Computed values

A nanosheet of Bi₃Ge₂Sb₃Se₁₂Sn was studied in PBEsol (remark: doubtful: the cell and its end members may not have kept one structure), where its mixing energy relative to isostructural GeBiSbSe₄ and SnBiSbSe₄ sheets equals -1.494 meV atom⁻¹.